DFT results

Formula  Space group  Theory  Result
In2Zn2Mg2La  R-3m  r²SCAN  interband ε2 (3 eV) 14; interband ε2 (5 eV) 4.8
Ga5Zn7  C2/m  r²SCAN  interband ε2 (0.5 eV) 215; interband ε2 (0.75 eV) 102; interband ε2 (1 eV) 79; interband ε2 (1.25 eV) 57; interband ε2 (1.5 eV) 41; interband ε2 (2 eV) 32
Ag7Zn3Ga2  Fmmm  r²SCAN  interband ε2 (0.5 eV) 120; interband ε2 (0.75 eV) 60; interband ε2 (1 eV) 36; interband ε2 (1.25 eV) 27; interband ε2 (1.5 eV) 20; interband ε2 (2 eV) 15
BiAu2Mg3  P4/mmm  r²SCAN  interband ε2 (0.5 eV) 96; interband ε2 (0.75 eV) 45; interband ε2 (1 eV) 26; interband ε2 (1.25 eV) 35; interband ε2 (1.5 eV) 29; interband ε2 (2 eV) 13
WPt12Cu3  P4/mmm  r²SCAN  interband ε2 (3 eV) 17; interband ε2 (5 eV) 5.8
Sn2CuPd4Sr  R-3m  r²SCAN  interband ε2 (3 eV) 6.6; interband ε2 (5 eV) 4.8
Ni5Mo  P-62m  r²SCAN  interband ε2 (0.5 eV) 114; interband ε2 (0.75 eV) 83; interband ε2 (1 eV) 57; interband ε2 (1.25 eV) 46; interband ε2 (1.5 eV) 36; interband ε2 (2 eV) 34
HfCu2Ge  Cmcm  r²SCAN  interband ε2 (3 eV) 16; interband ε2 (5 eV) 11
Au3La2Si  Fmmm  r²SCAN  interband ε2 (0.5 eV) 59; interband ε2 (0.75 eV) 43; interband ε2 (1 eV) 42; interband ε2 (1.25 eV) 26; interband ε2 (1.5 eV) 21; interband ε2 (2 eV) 13
ScZr2Ge2  P4/mbm  r²SCAN  interband ε2 (3 eV) 13; interband ε2 (5 eV) 11
SnAg3Ca2  Fmmm  r²SCAN  interband ε2 (0.5 eV) 60; interband ε2 (0.75 eV) 46; interband ε2 (1 eV) 38; interband ε2 (1.25 eV) 27; interband ε2 (1.5 eV) 17; interband ε2 (2 eV) 12
Ru2CrMg  P4/mmm  r²SCAN  interband ε2 (3 eV) 27; interband ε2 (5 eV) 8.0
YIrGe  Pnma  r²SCAN  interband ε2 (3 eV) 14; interband ε2 (5 eV) 8.8
ZnWTa2  P4/mmm  r²SCAN  interband ε2 (0.5 eV) 44; interband ε2 (0.75 eV) 33; interband ε2 (1 eV) 35; interband ε2 (1.25 eV) 35; interband ε2 (1.5 eV) 36; interband ε2 (2 eV) 31
Sn3AlSr2  Cm  r²SCAN  interband ε2 (0.5 eV) 45; interband ε2 (0.75 eV) 43; interband ε2 (1 eV) 25; interband ε2 (1.25 eV) 30; interband ε2 (1.5 eV) 27; interband ε2 (2 eV) 20
Y4SiPS2  P2/m  r²SCAN  interband ε2 (0.5 eV) 2.6; interband ε2 (0.75 eV) 1.6; interband ε2 (1 eV) 2.6; interband ε2 (1.25 eV) 3.6; interband ε2 (1.5 eV) 6.8; interband ε2 (2 eV) 7.6